Calculated properties

Si₃₆F₈O₆₈ model of FSG (SiOF) containing 7 atom % F, reaction Si-O + HBr → Si-Br + H-O of one molecule with one Si-O bond, for the bond with the lowest-energy transition state found by PBE0-D3(BJ) on r²SCAN+rVV10 geometries (remark: barely checked against measurements; the glass is a bond-switching model; probably about 0.2 eV too low, to judge by coupled cluster on molecules) -> Ea (from the molecule's lowest state next to the bond) 1.36 eV
otherwise clean (110)-oriented GaAs surface, reaction AsH3(g) + CH3* → AsH2* + CH4(g) (exchange with a surface group; the molecule's H atom bonds to the surface group's C atom, and the rest of the molecule stays on the surface) at a surface Ga atom, H on an adjacent As, 1.35 nm² surface cell by ωB97M-V//r²SCAN+rVV10 (remark: not checked against measurements) -> activation energy from the adsorbed state 1.27 eV, ETS relative to separated reactants 0.54 eV, Ea,rev (from adsorbed products) 1.68 eV
ScF3(100) at its fivefold site, ligand transfer F* + TiCl4 → Cl* + TiFCl3, which hands Cl to a top Sc atom (originally bonded to 5 F; already with 1 Cl in place of as many F), 1.62 nm² cell by HSE06-D3(BJ)//r²SCAN+rVV10 (remark: r2SCAN+rVV10 missed its lab check on barriers; a higher saddle may lie on the way; a lower path may exist; other bonds change too; the products lie above the transition state; the saddle covers only part of the step) -> activation energy from the adsorbed state 0.09 eV, transition state energy with respect to the separated reactants -1.15 eV, effective barrier including desorption, defined as the largest rise from any state to a later state 1.57 eV
bare Al(111), reaction TiCl3* → TiCl2* + Cl* (further dissociation; following TiCl4 → TiCl3* + Cl*; the grafted Ti is bonded to three Al of the surface), 1.10 nm² cell by r²SCAN+rVV10 (remark: not checked against measurements; a lower path may exist) -> activation barrier from the start of the path 0.52 eV, backward reaction barrier 0.02 eV